{"compound": "CrTaSe4", "space_group": "Cmmm", "method": "SevenNet-l3i5 (machine-learned potential)", "formation energy [eV/atom]": -0.50}